{"formula": "pyrochlore Tl2Ru2O7", "case": "(331) slab", "xc": "r2SCAN", "surface energy σ [J/m²]": 1.02}
{"formula": "manganese iron silicide Mn2Fe7Si3", "sg": "P21/m", "case": "(100) slab", "xc": "r2SCAN", "surface energy σ [J/m²]": 2.19}
{"formula": "ordered Hf0.5Ti0.5O2", "sg": "C2", "case": "(11-1) slab", "xc": "r2SCAN", "surface energy σ [J/m²]": 0.97}
{"formula": "platinum silicide Pt4Si", "sg": "P4/nmm", "case": "(113) slab", "xc": "r2SCAN", "surface energy σ [J/m²]": 1.64}
{"formula": "AgSi2P3", "sg": "Cmc21", "case": "(100) slab", "xc": "r²SCAN+rVV10", "surface energy σ [J/m²]": 0.86}
{"formula": "NaLiMgSiTe4", "sg": "Pc", "case": "(230) slab", "xc": "r²SCAN+rVV10", "surface energy σ [J/m²]": 0.38}
{"formula": "ordered Ta0.5Nb0.5W", "sg": "Fm-3m", "case": "(111) slab", "xc": "r2SCAN", "surface energy σ [J/m²]": 3.33}
{"formula": "CeThO4", "sg": "R-3m", "case": "(01-12) surface", "xc": "r²SCAN+rVV10", "surface energy σ [J/m²]": 1.11}
{"formula": "ZnIn2SiP4", "sg": "I-4", "case": "(100) slab", "xc": "r²SCAN+rVV10", "surface energy σ [J/m²]": 1.16}
{"formula": "MoS3 (molybdenum(VI) sulfide)", "sg": "P21/m", "case": "(10-1) slab", "xc": "r²SCAN+rVV10", "surface energy σ [J/m²]": 0.21}
{"formula": "B3C26N3", "sg": "R3m", "case": "(10-14) slab", "xc": "r²SCAN+D4", "remark": "may be polar", "surface energy σ [J/m²]": 1.73}
{"formula": "ZnTa2O6", "sg": "P321", "case": "(0001) surface", "xc": "r2SCAN", "surface energy σ [J/m²]": 0.93}
{"formula": "Ni4Hg2Ga3", "sg": "I4/mmm", "case": "(001) surface, no spin", "xc": "r2SCAN", "surface energy σ [J/m²]": 0.55}
{"formula": "niobium molybdenum oxide NbMo2O6", "sg": "P42/mnm", "case": "(101) slab", "xc": "r2SCAN", "surface energy σ [J/m²]": 1.59}
{"formula": "Cu2PtSiSe4", "sg": "I-42m", "case": "(001) slab", "xc": "r2SCAN", "surface energy σ [J/m²]": 0.28}
{"formula": "ordered Mg0.75Zn0.25Se", "sg": "P-43m", "case": "(210) slab", "xc": "r2SCAN", "surface energy σ [J/m²]": 0.75}